We ran r²SCAN ΔSCF on r²SCAN+rVV10 geometries on a Cl atom (in Cl3H2HfO3Si; bonded to Si; one of 3 alike) of the adsorbed product of the step Hf-O-H* + SiCl4 → Hf-O-SiCl3* + HCl (earlier: HfCl4 binds at O-H and loses Cl as HCl, then H2O replaces the grafted group's Cl with OH, releasing HCl (three times)) on α-cristobalite SiO2(101) with 4.9 single silanols per nm² (coverage 0.61 per nm²) (remark: not checked against measurements; the product may have lower forms) and found that its core-level Cl 2p3/2 binding-energy shift (relative to Cl bonded to Si in gaseous SiCl4) is -1.04 eV, its initial-state part of the Cl 2p3/2 shift (relative to Cl bonded to Si in gaseous SiCl4) is -0.34 eV and its final-state (screening) part of the Cl 2p3/2 shift (relative to Cl bonded to Si in gaseous SiCl4) is -0.70 eV.